First-principles data

r2SCAN+rVV10 gives CdMnIn4Se8 (P-4) a me* (DOS) of 0.17 m₀, a 300 K effective density of conduction-band states NC of 1.8e+18 cm⁻³, an energy offset of the next same-spin conduction band of 0.81 eV, an effective hole mass of 2.1 m₀, a valence-band density-of-states effective mass of 3.0 m₀ and a VB effective density of states at 300 K of 1.3e+20 cm⁻³.
r2SCAN+rVV10 predicts that Bi₆SiTe₁₀ (R-3m) has a K/μ of 1.54, a vl of 2.79 km/s, a vt of 1.64 km/s, a mean acoustic wave velocity of 1.82 km/s, a ΘD of 168 K and a κ_min of 0.32 W/m·K.
DFT (r2SCAN) predicts that Cs₃Tl(SeO₄)₂ (P-3m1) has a number of 4p electrons per selenium atom in filled states of 1.4, a normalized first moment of the occupied Se 4p projected density of states about the VBM of -4.94 eV, a number of 2p electrons per oxygen atom in filled states of 4.9 and a normalized first moment of the occupied O 2p projected density of states about the VBM of -1.84 eV.
DFT (r2SCAN) predicts that Tl5Cu14Se10 (C2/m) has a mean imaginary dielectric constant ε₂ due to interband transitions at wavelengths of 800 to 2500 nm of 3.8.
r2SCAN+rVV10 predicts that Ba₂Mg₃Bi₄ (Cmce) has a plasma energy ħω_p of 2.87 eV, an RMS Fermi velocity of 6.30 ×10⁵ m/s, a figure of merit ρ0λ of 46.5 ×10⁻¹⁶ Ω m², a min. plasma freq. of 0.87 eV, a maximum plasma energy ħω_p of 4.70 eV and a ρλ product along the best axis of 19.4 ×10⁻¹⁶ Ω m².
DFT (r2SCAN) predicts that La₄AlSn₈ (Pmm2) has a worst-axis ρ0λ of 173 ×10⁻¹⁶ Ω m².
DFT (r2SCAN) predicts that Ti₂Cr₄Si₅ (Ibam) has an EFG Vzz (Ti) of -1.66 ×10²¹ V/m², an electric field gradient asymmetry η at the titanium nucleus of 0.53, a modulus of the titanium nuclear quadrupole coupling e²Qq/h of 9.89 MHz and a highest pure quadrupole resonance frequency of titanium of 2.06 MHz.
DFT (r2SCAN) gives NaTlAs2O6 (C2/c) a convex hull distance ΔE_hull of 58 meV per atom, a cohesive energy of 3.98 eV per atom, a mass density of 4.95 g/cm3 and a spin-orbit-corrected formation energy per atom of -1.365 eV per atom.
DFT (r2SCAN) gives Mg3Ti2VN6 (P-1) a bulk modulus B of 188 GPa.
DFT (r2SCAN) gives Nb₂PdAl₃ (P6₃/mmc) a Bader partial charge averaged over Nb sites of 0.51 e, a Bader partial charge averaged over Pd sites of -3.00 e and a Bader partial charge averaged over Al sites of 0.66 e.
r2SCAN+rVV10 predicts that Ag₂CdGeTe₂Se₂ (Fmm2) has a selenium 4p density of states at the Fermi energy per eV per selenium atom of 0.001.
DFT (r2SCAN) predicts that Zr2TiPd (P4/mmm) has an interband part of Im ε(ω) at a photon energy of 0.5 eV of 88, an interband part of Im ε(ω) at a photon energy of 0.75 eV of 56, an interband part of Im ε(ω) at a photon energy of 1 eV of 44, an interband part of Im ε(ω) at a photon energy of 1.25 eV of 38, an interband part of Im ε(ω) at a photon energy of 1.5 eV of 33 and an interband part of Im ε(ω) at a photon energy of 2 eV of 20.
r2SCAN+U gives CaMn₄O₈ (R-3m) a calcium 3d density of states at the Fermi energy per eV per calcium atom of 0.032, a manganese 3d density of states at the Fermi energy per eV per manganese atom of 0.31 and an oxygen 2p density of states at the Fermi energy per eV per oxygen atom of 0.11.
DFT (r2SCAN) gives FeNi₃ (Pnma) a Bader partial charge averaged over Fe sites of 0.42 e and a Bader partial charge averaged over Ni sites of -0.14 e.
r2SCAN + SOC gives Cs₃LuSb₂O₆ (P-3m1) a VB spin splitting of 0.00 meV, a coefficient α of the SOC-induced valence-band spin splitting of 0.00 eV Å, a spin-splitting energy ΔE (CB) of 0.00 meV and a spin-splitting parameter α of the conduction band of 0.00 eV Å.
DFT (r2SCAN) gives WCr₂Rh₉ (R3m) an on-site magnetic moment m_W of 0.03 μ_B.